crystal, space group, method, low-frequency dielectric constant
NaBe4SbO7, P6_3mc, DFT-r2SCAN, 9.8
caustic potash, P2_1/c, DFT-r2SCAN, 7.8